When the point defect Ni(Al) in chalcopyrite AlCuTe2 (10% Ni-doped) is calculated with vdW-DF-C09 (remark: doubtful: the moment doesn't fit the electron count, so bands are partly filled on this k-mesh), the total magnetization of the cell is 2.177 μ_B and the maximum local spin moment is 0.958 μ_B.